Compound  Space group  Case  Theory  Density of states within about 0.4 eV of the Fermi level [states/eV per atom]
TiTe3  P21/m  -  DFT-LDA  0.402
A15 Nb3Pt  Pm-3n  Pb substituting for Nb, 1 in 24  DFT-LDA  0.996